Task: estimate the MACE-MPA-0 (machine-learned potential) result for VCrMo₂N₄ (P3̄m1) (1/1 superlattice).
Answer: arithmetic mean of the Voigt and Reuss shear moduli 175.0 GPa, E_Hill 455.8 GPa, C11 589.7 GPa, C12 256.9 GPa, C13 269.0 GPa and C33 702.9 GPa